* bare (0001) face of ruthenium, H2O adsorbed on a full inhibitor layer of benzenethiol (bound by PhSH → C6H5S* + ½ H2; 1.9 per nm²), 1.57 nm² periodic slab model: r2SCAN+rVV10 shortest distance from the molecule's H to the surface's S 2.34 Å, net Bader charge of the adsorbed molecule -0.03 e
* amorphous HfO2 with 6.7 × 10¹⁴ F atoms/cm², methoxo(methyl)bis(methylcyclopentadienyl)hafnium adsorbed, 1.19 nm² periodic slab model: r2SCAN+rVV10 (remark: not checked against measurements; one patch of a glass that a learned potential made; the slab has a lower form) molecular adsorption energy (negative if bound) -2.00 eV
* bare (110) face of tungsten, reaction Ru(tmm)(CO)3 → Ru(tmm)(CO)2* + CO* (Ru(tmm)(CO)3 = tricarbonyl(trimethylenemethane)ruthenium) at a full inhibitor layer of aniline (bound by aniline → C6H6N* + ½ H2; 2.7 per nm²), 1.48 nm² periodic slab model: r2SCAN+rVV10 (remark: not checked against measurements) transition-state energy (relative to the separated reactants) -0.38 eV, activation barrier (from the adsorbed state) 0.34 eV, shift of the transition-state energy by the inhibitor (inhibited less uninhibited surface, each at its best site) 5.35 eV, reaction energy (from the separated reactants to the adsorbed products) -1.31 eV
* bare TiN(100), reaction Mo(cht)(CO)3 → C10H7MoO3* + H* (by C-H scission, on the surface's metal atoms; Mo(cht)(CO)3 = tricarbonyl(cycloheptatriene)molybdenum) at a full inhibitor layer of 3-hexyne (bound by hexyne → C6H9* + ½ H2; 2.8 per nm²), less one molecule per cell,, 1.78 nm² cell, gas at 10 Pa: transition-state theory on optB88-vdW//r2SCAN+rVV10 (remark: not checked against measurements; from a constrained structure, not a true saddle; other bonds change too; with estimated vibrations) log10 of the reverse rate constant in s⁻¹ (250 °C) 8.8, log10 of the reaction probability per collision (250 °C) -10.0
* methylated amorphous SiO2 with 2.8 Si-CH3/nm² and 1.4 OH/nm² (model of SiOCH), reaction Si(NCO)4 → SiC4N4O4(CH3)* (in which the surface's Si-C bond parts, with what it took from the surface in brackets), 1.45 nm² periodic slab model: rev-vdW-DF2//r2SCAN+rVV10 (remark: not checked against measurements; one patch of a glass that a learned potential made; the slab may have a lower form) reaction energy (from the separated reactants to the adsorbed products) -1.03 eV
* bare (111) face of copper, reaction Ru(EtCp)2 → C14H17Ru* + H* (by C-H scission; Ru(EtCp)2 = bis(ethylcyclopentadienyl)ruthenium) at a full inhibitor layer of butylsilane (bound by SiH3(nBu) → SiC4H11* + ½ H2; 6.1 per nm²), less one molecule per cell,, supercell area 1.48 nm², p_gas = 10 Pa: transition-state theory on r2SCAN+rVV10 (remark: not checked against measurements; an unconfirmed saddle; with estimated vibrations) Arrhenius activation energy of the reaction from the adsorbed state (250 °C) 2.58 eV, log10 of the prefactor of the reaction from the adsorbed state in s⁻¹ (250 °C) 13.9, log10 of the rate constant of the reaction from the adsorbed state in s⁻¹ (250 °C) -11.0, log10 of the reaction probability per collision (250 °C) -22.1